Simulation summary

* Li3Ag3Sn2 (R3m, rhombohedral), (0001) face: r²SCAN meta-GGA (r2SCAN) adsorption energy for *H 0.21 eV, meta-GGA (r2SCAN) adsorption energy for *Cl -1.82 eV, difference in adsorption energies (H minus Cl) at the r²SCAN level 2.03 eV
* DyCuIn (P-62m), (11-21) surface: r²SCAN meta-GGA (r2SCAN) adsorption energy for *H -0.994 eV, r2SCAN-calculated adsorption energy E_ads for CO -1.73 eV, r2SCAN adsorption energy of H relative to that of CO 0.74 eV
* IrVO5 (C2/c, monoclinic), (1 1 0) face: r²SCAN meta-GGA (r2SCAN) adsorption energy for *H -2.03 eV
* Zr5N4 (C2/m, monoclinic), (3 1 -2) face, slab: large: r²SCAN meta-GGA (r2SCAN) adsorption energy for *H -0.75 eV
* TaGa3 (I4/mmm), (112) surface: r²SCAN meta-GGA (r2SCAN) adsorption energy for *H -0.48 eV
* NaV6Se8 (R-3, rhombohedral), (10-11) face: r²SCAN meta-GGA (r2SCAN) adsorption energy for *H 0.21 eV
* eta-Ti3Cu3O, (1 1 1) face: r²SCAN meta-GGA (r2SCAN) adsorption energy for *H -1.22 eV, meta-GGA (r2SCAN) adsorption energy for *S -3.31 eV, difference in adsorption energies (H minus S) at the r²SCAN level 2.09 eV
* Fe2P-type Pd2Ge, (11-21) face: r²SCAN meta-GGA (r2SCAN) adsorption energy for *H -0.52 eV, r2SCAN-calculated adsorption energy E_ads for CO -1.468 eV, r2SCAN adsorption energy of H relative to that of CO 0.95 eV
* LaMgCu2 (P6_3/mmc, hexagonal), (0001) face: r²SCAN meta-GGA (r2SCAN) adsorption energy for *H -0.83 eV, r2SCAN-calculated adsorption energy E_ads for CH3 -0.10 eV, r2SCAN adsorption energy of H relative to that of CH3 -0.73 eV
* CeNiGa2 (Cmmm), (131) surface: r²SCAN meta-GGA (r2SCAN) adsorption energy for *H -0.67 eV, r2SCAN-calculated adsorption energy E_ads for CH3 0.17 eV, r2SCAN adsorption energy of H relative to that of CH3 -0.84 eV
* Cu3InTe4 (P-4m2, tetragonal), (1 0 2) face: r²SCAN meta-GGA (r2SCAN) adsorption energy for *H -0.30 eV
* ThRh4B4 (P4_2/nmc, tetragonal), (0 0 1) face: r²SCAN meta-GGA (r2SCAN) adsorption energy for *H -0.41 eV, meta-GGA (r2SCAN) adsorption energy for *S -1.731 eV, difference in adsorption energies (H minus S) at the r²SCAN level 1.33 eV
* Ti5TaC5 (Cm, monoclinic), slab: large: r²SCAN meta-GGA (r2SCAN) adsorption energy for *H -1.14 eV, meta-GGA (r2SCAN) adsorption energy for *Cl -2.53 eV, difference in adsorption energies (H minus Cl) at the r²SCAN level 1.39 eV
* TaRuSi (Ima2, orthorhombic): r²SCAN meta-GGA (r2SCAN) adsorption energy for *H -0.907 eV
* Pd2Ga (Pnma, orthorhombic), (2 1 0) face: r²SCAN meta-GGA (r2SCAN) adsorption energy for *H -0.56 eV, meta-GGA (r2SCAN) adsorption energy for *S -1.15 eV, difference in adsorption energies (H minus S) at the r²SCAN level 0.59 eV
* LaAuGe (P6_3mc, hexagonal), (10-12) face: r²SCAN meta-GGA (r2SCAN) adsorption energy for *H -0.752 eV, r2SCAN-calculated adsorption energy E_ads for CO -1.00 eV, r2SCAN adsorption energy of H relative to that of CO 0.25 eV
* Ti3Ni4 (R-3, rhombohedral), (14-50) face: r²SCAN meta-GGA (r2SCAN) adsorption energy for *H -0.85 eV
* BaFe2Si2 (I4/mmm, tetragonal), (0 0 1) face: r²SCAN meta-GGA (r2SCAN) adsorption energy for *H -0.41 eV, meta-GGA (r2SCAN) adsorption energy for *N -0.49 eV, difference in adsorption energies (H minus N) at the r²SCAN level 0.08 eV
* Cu10Sb3 (P63/m), (11-20) surface: r²SCAN meta-GGA (r2SCAN) adsorption energy for *H -0.425 eV
* Ta5Al3C (P63/mcm), (10-10) surface: r²SCAN meta-GGA (r2SCAN) adsorption energy for *H -0.90 eV, r2SCAN-calculated adsorption energy E_ads for OH -1.655 eV, r2SCAN adsorption energy of H relative to that of OH 0.75 eV
* Sb3Te2 (R-3m, rhombohedral): r²SCAN meta-GGA (r2SCAN) adsorption energy for *H -0.02 eV
* 6H-perovskite Ba3MgIr2O9, (11-20) face: r²SCAN meta-GGA (r2SCAN) adsorption energy for *H -1.33 eV
* Hf4Rh5Ir (Cmmm), (010) surface, slab: large: r²SCAN meta-GGA (r2SCAN) adsorption energy for *H -0.463 eV
* Pt2Sb3Te (P-3m1, trigonal), (0001) face: r²SCAN meta-GGA (r2SCAN) adsorption energy for *H 0.27 eV, meta-GGA (r2SCAN) adsorption energy for *O 1.46 eV, difference in adsorption energies (H minus O) at the r²SCAN level -1.19 eV
* NaNi6Ge4 (P-6m2): r²SCAN (remark: −0.90 eV on another face) meta-GGA (r2SCAN) adsorption energy for *H -0.485 eV
* Cu6InO8 (Fm-3m), (111) surface: r²SCAN meta-GGA (r2SCAN) adsorption energy for *H -1.47 eV, r2SCAN-calculated adsorption energy E_ads for CH3 -0.19 eV, r2SCAN adsorption energy of H relative to that of CH3 -1.28 eV
* Mn5B3 (I4/mcm, tetragonal), (0 0 1) face: r²SCAN meta-GGA (r2SCAN) adsorption energy for *H -0.81 eV, meta-GGA (r2SCAN) adsorption energy for *S -2.46 eV, difference in adsorption energies (H minus S) at the r²SCAN level 1.65 eV
* Pt6Cu2Al (P42/mnm), (301) surface: r²SCAN meta-GGA (r2SCAN) adsorption energy for *H -0.61 eV, r2SCAN-calculated adsorption energy E_ads for CO -1.891 eV, r2SCAN adsorption energy of H relative to that of CO 1.28 eV
* FeNi9Ga2 (P4/mmm, tetragonal), (1 1 3) face: r²SCAN meta-GGA (r2SCAN) adsorption energy for *H -0.80 eV, r2SCAN-calculated adsorption energy E_ads for CO -1.86 eV, r2SCAN adsorption energy of H relative to that of CO 1.06 eV
* Nd4Bi3 (I-43d, cubic), (3 1 0) face: r²SCAN meta-GGA (r2SCAN) adsorption energy for *H -1.053 eV, r2SCAN-calculated adsorption energy E_ads for CO -3.12 eV, r2SCAN adsorption energy of H relative to that of CO 2.07 eV
* Ca2Pd12Ge7 (P-6, hexagonal), (12-31) face, slab: large: r²SCAN meta-GGA (r2SCAN) adsorption energy for *H -0.53 eV, meta-GGA (r2SCAN) adsorption energy for *S -1.262 eV, difference in adsorption energies (H minus S) at the r²SCAN level 0.73 eV
* NbGeAs (P4/nmm, tetragonal), (0 0 1) face: r²SCAN meta-GGA (r2SCAN) adsorption energy for *H -0.091 eV